Calculated properties

## Ba2As2S5 (Pca21), (100) facet, terminated by S (out of AsS), with As (out of AsS) and S beneath, from the bulk band edges
r2SCAN+rVV10 results
ionization potential: 5.55 eV

## LuCu2O4 (I41/a), (211) facet, LuO2-terminated, with Cu3O2 beneath, from the bulk band edges
HSE results
ionization potential: 6.59 eV

## Ba8Ni6N7 (C2/c), (010) surface, ending in 2 Ba over 2 N, from the bulk band edges
HSE results
ionization potential: 2.69 eV

## BaAlF5 (P212121), (100) facet, F-terminated, with F, F and F beneath, from the bulk band edges
r²SCAN results
ionization potential: 9.43 eV